Computed values

| Crystal | Case | Functional | Remark | Result |
|---|---|---|---|---|
| the aqueous cleavage of the Si-O bond of Si(OH)2-O in the ring Si(OH)2O(SiH2O)3 (a cluster model of SiO2) by acid hydrolysis with H3O⁺ | 3 further explicit waters, etchant at 1 mol/L, associative path | ωB97M-V/C-PCM//B3LYP-D4 | this method missed its lab check; probably too high, as the hydronium must stay beside the bond | Gibbs energy of activation at 25 °C taken as the largest increase from the reactants or any preceding minimum 97.5 kJ/mol; log10 of the reaction rate per bond in 1/s from the Eyring equation at 25 °C with 1 M etchant -4.3 |
| Si-O bond-breaking step in wet etching of low-k OSG (modeled by the Si(CH3)(OH)2-OSi(OH)3 cluster) by HF plus H3O⁺ in water | 3 further explicit waters, etchant at 1 mol/L, its parts already together, an alternative to the lowest path found, associative path | ωB97M-V/SMD//B3LYP-D4 | this method missed its lab check | Gibbs energy of activation at 25 °C taken as the largest increase from the reactants or any preceding minimum 64.6 kJ/mol |
| Ge-H cleavage reaction between the HF2⁻ anion and SiGe in aqueous media (cluster model: Ge(SiH3)2(OH)-H) | 3 further explicit waters, etchant at 1 mol/L, direct path with no adduct | PBE0-D3(BJ)/SMD//B3LYP-D4 | this method missed its lab check; ωB97M-V's barriers for Ge and SiGe are far above those from measured etch rates | Gibbs energy of activation at 25 °C taken as the largest increase from the reactants or any preceding minimum 108.1 kJ/mol; log10 of the reaction rate per bond in 1/s from the Eyring equation at 25 °C with 1 M etchant -6.1 |
| aqueous cleavage of the In-O bond of In(OH)2(H2O)-OSn(OH)3 (a cluster model of an oxide of In, Ga, Zn or Sn, such as IGZO or ITO) by H2O2 (keeping its O-O bond) | 3 further explicit waters, etchant at 1 mol/L, a path on which the metal first binds the new group | r2SCAN-D4/SMD//B3LYP-D4 | this method missed its lab check; the metal has fewer neighbors than in many solids, so may react far more easily than its film; the metal may hold too few waters; ωB97M-V's barriers on metals are below measured ones; forms with a further bridge, which can be much lower, were left out | Gibbs energy of activation at 25 °C taken as the largest increase from the reactants or any preceding minimum 35.1 kJ/mol; log10 of the reaction rate per bond in 1/s from the Eyring equation at 25 °C with 1 M etchant 6.6 |
| F⁻ attack on Ge(OH)3-H in water with cleavage of the Ge–H bond | 3 further explicit waters, etchant at 1 mol/L, an alternative to the lowest path found, associative path | DLPNO-CCSD(T)/CBS//B3LYP-D4 plus ωB97M-V/SMD solvation | this method missed its lab check; ωB97M-V's barriers for Ge and SiGe are far above those from measured etch rates | Gibbs energy of activation at 25 °C taken as the largest increase from the reactants or any preceding minimum 171.8 kJ/mol |
| Si–H bond-breaking reaction of Si(OSiH3)2(SiH3)–H, a cluster model for native SiO_x on Si, with HF2⁻(aq) | 3 further explicit waters, etchant at 1 mol/L, associative path | r2SCAN-D4/SMD//B3LYP-D4 | this method missed its lab check; a lower path may exist | Gibbs energy of activation at 25 °C taken as the largest increase from the reactants or any preceding minimum 100.3 kJ/mol; log10 of the reaction rate per bond in 1/s from the Eyring equation at 25 °C with 1 M etchant -4.8 |
| the aqueous cleavage of the Si-N bond of Si(OH)3-NHCH3 (a cluster model of SiCN) by HF with H3O⁺ | 3 further explicit waters, etchant at 1 mol/L, its parts already together, associative path | ωB97M-V/C-PCM//B3LYP-D4 | this method missed its lab check; ωB97M-V's Si-N barriers are far below those from measured etch rates | Gibbs energy of activation at 25 °C taken as the largest increase from the reactants or any preceding minimum 30.4 kJ/mol; log10 of the Eyring rate constant per bond (s⁻¹) at 25 °C and 1 M preassociated etchant 7.5 |
| Si-Si bond oxidation by H2SO5 in water (silicon cluster model Si(SiH3)2(OH)-SiH3) | 3 further explicit waters, etchant at 1 mol/L, its parts already together, multistep oxidation | LC-ωPBE-D3(BJ)/SMD//B3LYP-D4 | this method missed its lab check | Gibbs energy of activation at 25 °C taken as the largest increase from the reactants or any preceding minimum 105.8 kJ/mol; log10 of the Eyring rate constant per bond (s⁻¹) at 25 °C and 1 M preassociated etchant -5.7 |
| cleavage of the Ti–O bond by aqueous H2PO4⁻ in the Ti(OH)3-OTi(OH)3 cluster model of TiO2 | 3 further explicit waters, etchant at 1 mol/L, an alternative to the lowest path found, a path on which the metal first binds the new group | PBE0-D3(BJ)/SMD//B3LYP-D4 | this method missed its lab check; the metal has fewer neighbors than in many solids, so may react far more easily than its film; the metal may hold too few waters; ωB97M-V's barriers on metals are below measured ones; forms with a further bridge, which can be much lower, were left out | Gibbs energy of activation at 25 °C taken as the largest increase from the reactants or any preceding minimum 53.9 kJ/mol |
| the aqueous cleavage of the Si-O bond of SiF3-OSi(OH)3 (a cluster model of SiO2) by H2PO4⁻ | 3 further explicit waters, etchant at 1 mol/L, associative path | ωB97M-V/SMD//B3LYP-D4 | this method missed its lab check | Gibbs energy of activation at 25 °C taken as the largest increase from the reactants or any preceding minimum 35.1 kJ/mol; log10 of the reaction rate per bond in 1/s from the Eyring equation at 25 °C with 1 M etchant 6.6 |
| cleavage of the Si–O bond by H3PO4 in water for the Si(OSiH3)2Cl-OSiH3 cluster model of SiO2 | 3 further explicit waters, etchant at 1 mol/L, associative path | r2SCAN-D4/SMD//B3LYP-D4 | this method missed its lab check | Gibbs energy of activation at 25 °C taken as the largest increase from the reactants or any preceding minimum 68.9 kJ/mol; log10 of the reaction rate per bond in 1/s from the Eyring equation at 25 °C with 1 M etchant 0.7 |
| Si–N bond-breaking reaction of Si(NH2)3-NHSiH3 (a cluster representing silicon nitride) with F⁻ and NH4⁺ in water | 3 further explicit waters, etchant at 1 mol/L, its parts already together, associative path | ωB97M-V/C-PCM//B3LYP-D4 | this method missed its lab check; probably overstates the barrier, as another protonated group would leave first; ωB97M-V's Si-N barriers are far below those from measured etch rates | free energy of activation ΔG_act (25 °C, max. rise from reactants or any prior minimum, even off-path) 66.2 kJ/mol; log10 of the Eyring rate constant per bond (s⁻¹) at 25 °C and 1 M preassociated etchant 1.2 |
| cleavage of the Si–O bond by aqueous HF2⁻ in the SiF3-OSi(OH)F2 cluster model of SiO2 | 3 further explicit waters, etchant at 1 mol/L, an alternative to the lowest path found, associative path | ωB97M-V/SMD//B3LYP-D4 | this method missed its lab check; rough, as a constrained structure stands in for a saddle | Gibbs energy of activation at 25 °C taken as the largest increase from the reactants or any preceding minimum 31.9 kJ/mol |
| the aqueous cleavage of the Zn-O bond of Zn(OH)(H2O)2-OZn(OH)(H2O)2 (a cluster model of an oxide of In, Ga, Zn or Sn, such as IGZO or ITO) by HF with H3O⁺ | 3 further explicit waters, etchant at 1 mol/L, its parts already together, a path on which the metal first binds the new group | PBE0-D3(BJ)/SMD//B3LYP-D4 | this method missed its lab check; the metal has fewer neighbors than in many solids, so may react far more easily than its film; the metal may hold too few waters; ωB97M-V's barriers on metals are below measured ones; forms with a further bridge, which can be much lower, were left out | Gibbs energy of activation at 25 °C taken as the largest increase from the reactants or any preceding minimum 30.2 kJ/mol; log10 of the Eyring rate constant per bond (s⁻¹) at 25 °C and 1 M preassociated etchant 7.5 |
| cleavage of the Ga–N bond by aqueous HF2⁻ in the Ga(OH)2(H2O)-NHGa(OH)2(H2O) cluster model of GaN | 3 further explicit waters, etchant at 1 mol/L, a path on which the metal first binds the new group | ωB97M-V/C-PCM//B3LYP-D4 | this method missed its lab check; the metal has fewer neighbors than in many solids, so may react far more easily than its film; the metal may hold too few waters; ωB97M-V's barriers on metals are below measured ones; forms with a further bridge, which can be much lower, were left out | Gibbs energy of activation at 25 °C taken as the largest increase from the reactants or any preceding minimum 58.0 kJ/mol; log10 of the reaction rate per bond in 1/s from the Eyring equation at 25 °C with 1 M etchant 2.6 |
| the aqueous cleavage of the Si-Si bond of Si(SiH3)2(OH)-SiH3 (a cluster model of silicon) by water (helped by H3PO4) | 3 further explicit waters, etchant at 1 mol/L, direct path with no adduct | LC-ωPBE-D3(BJ)/SMD//B3LYP-D4 | this method missed its lab check | Gibbs energy of activation at 25 °C taken as the largest increase from the reactants or any preceding minimum 135.8 kJ/mol; log10 of the reaction rate per bond in 1/s from the Eyring equation at 25 °C with 1 M etchant -11.0 |
| Si–H bond-breaking reaction of SiF3-H with water in the aqueous phase | 3 further explicit waters, in pure water, associative path | DLPNO-CCSD(T)/CBS//B3LYP-D4 plus ωB97M-V/SMD solvation | this method missed its lab check | Gibbs energy of activation at 25 °C taken as the largest increase from the reactants or any preceding minimum 74.6 kJ/mol; log10 of the per-bond transition state theory rate in s⁻¹ at 25 °C in pure H2O -0.3 |
| aqueous cleavage of the Si-Si bond of Si(OSiH3)(SiH3)(OH)-SiH3 (a cluster model of silicon with oxygen) by OH⁻ | 3 further explicit waters, etchant at 1 mol/L, associative path | ωB97M-V/C-PCM//B3LYP-D4 | this method missed its lab check | Gibbs energy of activation at 25 °C taken as the largest increase from the reactants or any preceding minimum 47.5 kJ/mol; log10 of the reaction rate per bond in 1/s from the Eyring equation at 25 °C with 1 M etchant 4.5 |
| cleavage of the Si–Ge bond by aqueous F⁻ in the SiH(OH)2-GeH3 cluster model of SiGe | 3 further explicit waters, etchant at 1 mol/L, associative path | r2SCAN-D4/SMD//B3LYP-D4 | this method missed its lab check; ωB97M-V's barriers for Ge and SiGe are far above those from measured etch rates | Gibbs energy of activation at 25 °C taken as the largest increase from the reactants or any preceding minimum 36.3 kJ/mol; log10 of the reaction rate per bond in 1/s from the Eyring equation at 25 °C with 1 M etchant 6.4 |
| Si–N bond-breaking reaction between HF and Si(OH)2-NH in the Si3N4 model ring Si(OH)2NH(SiH2NH)2 under aqueous conditions | 3 further explicit waters, etchant at 1 mol/L, associative path | ωB97M-V/SMD//B3LYP-D4 | this method missed its lab check; ωB97M-V's Si-N barriers are far below those from measured etch rates | Gibbs energy of activation at 25 °C taken as the largest increase from the reactants or any preceding minimum 39.3 kJ/mol; log10 of the reaction rate per bond in 1/s from the Eyring equation at 25 °C with 1 M etchant 5.9; log_10 of the second-order transition-state theory rate constant per bond in M⁻¹ s⁻¹ (25 °C, dilute limit) 5.9 |
| splitting of the SiF2-Si bond by HF at a (100)-type edge atom of a water-solvated ten-atom silicon cage with dangling bonds saturated by hydrogen | 3 further explicit waters, etchant at 1 mol/L, associative path | ωB97M-V/SMD//B3LYP-D4 | this method missed its lab check; B3LYP-D4 and ωB97M-V disagree, so the saddle may be misplaced | Gibbs energy of activation at 25 °C taken as the largest increase from the reactants or any preceding minimum 58.2 kJ/mol; log10 of the reaction rate per bond in 1/s from the Eyring equation at 25 °C with 1 M etchant 2.6; log_10 of the second-order transition-state theory rate constant per bond in M⁻¹ s⁻¹ (25 °C, dilute limit) 2.6 |
| cleavage of the Si–O bond by HCl in water for the Si(OSiH3)F2-OSiH3 cluster model of SiO2 | 3 further explicit waters, etchant at 1 mol/L, its parts already together, a second alternative to the lowest path found, associative path | ωB97M-V/C-PCM//B3LYP-D4 | this method missed its lab check | Gibbs energy of activation at 25 °C taken as the largest increase from the reactants or any preceding minimum 99.1 kJ/mol |
| HF2⁻ attack on cluster-modeled low-k organosilicate (SiF3-CH3) in water with Si-C bond rupture | 1 further explicit water, etchant at 1 mol/L, associative path | r2SCAN-D4/SMD//B3LYP-D4 | this method missed its lab check; B3LYP-D4 and ωB97M-V disagree, so the saddle may be misplaced; with so few waters the separated reactants lie too high, so the etchant seems too reactive | Gibbs energy of activation at 25 °C taken as the largest increase from the reactants or any preceding minimum 107.5 kJ/mol; log10 of the reaction rate per bond in 1/s from the Eyring equation at 25 °C with 1 M etchant -6.0 |
| aqueous cleavage of the Si-C bond of SiF-CH2 at a corner of the cage Si4(CH2)6, whose other corners bear H (a cluster model of SiC) by F⁻ | 3 further explicit waters, etchant at 1 mol/L, associative path | ωB97M-V/C-PCM//B3LYP-D4 | this method missed its lab check | Gibbs energy of activation at 25 °C taken as the largest increase from the reactants or any preceding minimum 159.1 kJ/mol; log10 of the reaction rate per bond in 1/s from the Eyring equation at 25 °C with 1 M etchant -15.1 |
| Si–N hydrolysis of SiH3-NHSiH3 (H-rich nitride/polysilazane cluster model) in pure water | 3 further explicit waters, in pure water, an alternative to the lowest path found, associative path | ωB97M-V/C-PCM//B3LYP-D4 | this method missed its lab check; ωB97M-V's Si-N barriers are far below those from measured etch rates | Gibbs energy of activation at 25 °C taken as the largest increase from the reactants or any preceding minimum 114.0 kJ/mol |
| Ge–Si bond oxidation in GeH3-SiH3 (SiGe cluster model) by aqueous H2O2 | 3 further explicit waters, etchant at 1 mol/L, an alternative to the lowest path found, one-step oxidation | ωB97M-V/C-PCM//B3LYP-D4 | this method missed its lab check; ωB97M-V's barriers for Ge and SiGe are far above those from measured etch rates | Gibbs energy of activation at 25 °C taken as the largest increase from the reactants or any preceding minimum 145.8 kJ/mol |
| the aqueous cleavage of the Si-Si bond of SiH3-SiH3 (a cluster model of silicon) by HF with HCl | 3 further explicit waters, etchant at 1 mol/L, its parts already together, direct path with no adduct | ωB97M-V/C-PCM//B3LYP-D4 | this method missed its lab check | Gibbs energy of activation at 25 °C taken as the largest increase from the reactants or any preceding minimum 121.9 kJ/mol; log10 of the Eyring rate constant per bond (s⁻¹) at 25 °C and 1 M preassociated etchant -8.6 |
| cleavage of the Si–N bond by aqueous F⁻ in the Si(NH2)3-NHCH3 cluster model of SiCN | 3 further explicit waters, etchant at 1 mol/L, associative path | ωB97M-V/C-PCM//B3LYP-D4 | this method missed its lab check; ωB97M-V's Si-N barriers are far below those from measured etch rates | Gibbs energy of activation at 25 °C taken as the largest increase from the reactants or any preceding minimum 75.4 kJ/mol; log10 of the reaction rate per bond in 1/s from the Eyring equation at 25 °C with 1 M etchant -0.4 |
| Si-H bond cleavage in SiH(SiH3)2-H (Si cluster model) by aqueous F⁻ | 2 further explicit waters, etchant at 1 mol/L, associative path | LC-ωPBE-D3(BJ)/SMD//B3LYP-D4 | this method missed its lab check | Gibbs energy of activation at 25 °C taken as the largest increase from the reactants or any preceding minimum 116.8 kJ/mol; log10 of the reaction rate per bond in 1/s from the Eyring equation at 25 °C with 1 M etchant -7.7 |
| Ge–Ge bond rupture on HF2⁻ attack in aqueous medium (germanium represented by the cluster Ge(OH)3–GeH3) | 3 further explicit waters, etchant at 1 mol/L, associative path | ωB97M-V/C-PCM//B3LYP-D4 | this method missed its lab check; ωB97M-V's barriers for Ge and SiGe are far above those from measured etch rates | Gibbs energy of activation at 25 °C taken as the largest increase from the reactants or any preceding minimum 125.8 kJ/mol; log10 of the reaction rate per bond in 1/s from the Eyring equation at 25 °C with 1 M etchant -9.2 |
| Si-N bond breaking in silicon nitride (modeled by the cluster Si(OH)3-NH2) by H2O with assistance from F⁻ in aqueous solution | 3 further explicit waters, etchant at 1 mol/L, associative path | r2SCAN-D4/SMD//B3LYP-D4 | this method missed its lab check; a lower path may exist; ωB97M-V's Si-N barriers are far below those from measured etch rates | Gibbs energy of activation at 25 °C taken as the largest increase from the reactants or any preceding minimum 49.2 kJ/mol; log10 of the reaction rate per bond in 1/s from the Eyring equation at 25 °C with 1 M etchant 4.2 |
| the aqueous cleavage of the Si-Si bond of Si(SiH3)2(OH)-SiH3 (a cluster model of silicon) by HF2⁻ | 2 further explicit waters, etchant at 1 mol/L, associative path | PBE0-D3(BJ)/SMD//B3LYP-D4 | this method missed its lab check | Gibbs energy of activation at 25 °C taken as the largest increase from the reactants or any preceding minimum 80.9 kJ/mol; log10 of the reaction rate per bond in 1/s from the Eyring equation at 25 °C with 1 M etchant -1.4 |